Computed values

Within r²SCAN+D3(BJ), TaSe2 (P-6m2) (+1.5% biaxial strain in the (0001) plane) is found to have a lattice strain perpendicular to the (0001) planes of -0.497 %.
Ni2CoCuIn2 (P3m1) (-3% biaxial strain in the (0001) plane) was studied in DFT-PBEsol, where its lattice strain perpendicular to the (0001) planes equals 2.481 %.
TiMo3S6Te2 (#156) ((0001) biaxial strain, ε = +0.8%) was studied in r²SCAN+D3(BJ), where its lattice strain perpendicular to the (0001) planes equals -0.361 %.
InSbS2 (#160) ((0001) biaxial strain, ε = +0.75%) was studied in r²SCAN+rVV10, where its lattice strain perpendicular to the (0001) planes equals -0.804 %.